r2SCAN+rVV10 predicts that K₂Ag₂TiS₄ (space group C222) has a nearest-neighbour Ti–S distance of 2.30 angstrom, a nearest-neighbour Ag–S distance of 2.52 angstrom and a nearest-neighbour K–S distance of 3.30 angstrom.

r²SCAN predicts that Ca5ScAu6 (space group Cmmm) has an average Bader volume of Ca of 13.7 Å^3, an average Bader volume of Sc of 11.5 Å^3 and an average Bader volume of Au of 32.1 Å^3.

r²SCAN predicts that D022 NbAl3 (space group I4/mmm) has a B_0 of 136 GPa.

GW (G0W0@r2SCAN) predicts that thortveitite-type calcium pyroarsenate (space group C2/m) has a calculated band gap of 7.0 eV.